Computed values

At the PBEsol level, the (100) facet of V₃Si₂ (P4/mbm, tetragonal) shows a work function φ of 4.10 eV.